Computed values

Formula; Functional; Remark; Result
Ni2Ga3 on AlGaAs2(001); r2SCAN with HSE06 band edges; this method failed its lab check; "Schottky barrier Φn 0.88 eV; Schottky barrier Φp 0.86 eV"
platinum silicide/SiGe(110); r2SCAN with HSE06 band edges; -; "Schottky barrier Φn 0.81 eV; Schottky barrier Φp 0.22 eV"
molybdenum mononitride (0001) covered by tungsten(110); r2SCAN+rVV10; -; "work of separation (WoS) 5.39 J/m2; work of adhesion (capped at twice the metal surface energy) 5.39 J/m2; contact angle 68 degrees; interface spacing 1.22 Å"
P63mc CdS(10-10) on R-3m LaSb5O12(10-11); r2SCAN+rVV10; -; "work of interfacial separation 0.64 J/m2; shortest interatomic distance across the interface 1.64 Å; interfacial dipole shift -0.21 eV"